[HSE06 at r2SCAN's lattice] HfSiO₄ in No. 141, pair made of the O vacancy and B substituting for Si, charge +1, Cs symmetry: average B–O bond length over 3 bonds to the defect B = 1.385 Å